amorphous form of InGaZnO4, O atom (bonded to 1 In and 3 Zn at 1.90 to 2.26 Å), defect-free, melt-quenched sample 3
functional: r2SCAN with semicore states
remark: such values missed their lab check; a learned potential made the glass
C_Q (e²qQ/h) of ¹⁷O: 2.55 MHz

a-InZnO (In:Zn = 1:1), O atom (neighbours Zn at 1.92 Å (which has 4 O), In at 2.18 Å (6 O), In at 2.23 Å (5 O), In at 2.38 Å (3 O); 3.76 Å from the defect) at an O vacancy (charge 0; the missing O was bonded to 2 In and 1 Zn; nearest metals In at 1.7 Å, Zn at 2.0 Å, In at 2.2 Å, In at 3.1 Å and Zn at 3.8 Å)
functional: LAK on r2SCAN geometries
remark: such values missed their lab check; a learned potential made the glass
C_Q (e²qQ/h) of ¹⁷O: -1.36 MHz
quadrupolar asymmetry parameter η_Q: 0.21

amorphous oxide with a metal composition of In:Ga:Zn = 5:1:6, O atom (bonded to 2 In, 1 Ga and 1 Zn; 3.35 Å from the defect) at an O vacancy (charge 0; the missing O was bonded to 1 In, 1 Ga and 1 Zn; nearest metals Zn at 1.5 Å, Ga at 1.7 Å, In at 2.7 Å, Zn at 3.2 Å and Zn at 3.4 Å)
functional: HSE06 on r2SCAN geometries
remark: such values missed their lab check; a learned potential made the glass; it may ionize in a larger cell
C_Q (e²qQ/h) of ¹⁷O: 2.07 MHz

amorphous oxide with a metal composition of In:Ga:Zn = 2:1:1, O atom (bonded to 3 In and 1 Ga at 1.97 to 2.34 Å), defect-free, melt-quenched sample 2
functional: HSE06 on r2SCAN geometries
remark: such values missed their lab check; a learned potential made the glass
C_Q (e²qQ/h) of ¹⁷O: -3.89 MHz

amorphous In-Ga oxide (In:Ga = 1:2), O atom (bonded to 1 In and 2 Ga; 2.89 Å from the defect) at an O vacancy holding one H (charge -1; as H on metal; the missing O was bonded to 2 In and 2 Ga; nearest metals Ga at 1.9 Å, Ga at 2.4 Å, In at 2.5 Å, In at 2.6 Å and In at 2.7 Å)
functional: r²SCAN
remark: such values missed their lab check; a learned potential made the glass; metals trap two of the electrons, and in HSE06 such forms are almost never as stable as charge +1
C_Q (e²qQ/h) of ¹⁷O: 5.70 MHz
quadrupolar asymmetry parameter η_Q: 0.21

amorphous oxide with a metal composition of In:Ga:Zn = 4:2:3, O atom (bonded to 1 In and 2 Ga; 2.68 Å from the defect) at interstitial H (charge -1; as a hydroxyl; nearest metals Zn at 2.3 Å, Ga at 2.3 Å, Zn at 2.6 Å, Zn at 2.7 Å and In at 2.7 Å)
functional: LAK on r2SCAN geometries
remark: such values missed their lab check; a learned potential made the glass; metals trap two of the electrons, and in HSE06 such forms are almost never as stable as charge +1
C_Q (e²qQ/h) of ¹⁷O: 4.55 MHz